Within WC, LiNO3 (R-3c) (+1.5% uniaxial strain along [1-100]) (remark: doubtful) is found to have a directional harmonic mean hole mass ⟨1/m<sub>h</sub>*⟩⁻¹ of 3.521 m₀.